{"compound": "tetragonal As2NdRh2", "space_group": "P4/nmm, no. 129", "method": "r²SCAN", "volume [A^3/atom]": 18.1}
{"compound": "GaSe–30% InSe solid solution with 10^16.15 cm⁻³ Cd doping, grown at 510 °C (anion share 1)", "method": "r²SCAN", "log10 of the free hole concentration p in cm⁻³": 16.10, "acceptor level above the valence band maximum [eV]": 0.105, "supersaturation Δμ [eV]": -0.0710}
{"compound": "rhombohedral Ge2Nb2Ru5Ti", "space_group": "R-3m, no. 166", "method": "r²SCAN", "volume [A^3/atom]": 14.5}
{"compound": "InNaO6Si2 pyroxene", "method": "r²SCAN", "formation energy from the elements [eV/atom]": -2.64}
{"compound": "tetragonal ClScSi", "space_group": "P4/nmm, no. 129", "method": "r²SCAN+rVV10", "volume [A^3/atom]": 18.4}
{"compound": "cubic BaLa2O4", "space_group": "Fd-3m, no. 227", "method": "PBE", "volume [A^3/atom]": 20.8}
{"compound": "tetragonal Sb2Ti", "space_group": "I4/mcm, no. 140", "method": "PBE", "net magnetization [μB/atom]": 0.00}
{"compound": "rhombohedral AlMg3P3", "space_group": "R3m, no. 160", "method": "r²SCAN", "formation energy from the elements [eV/atom]": -0.72}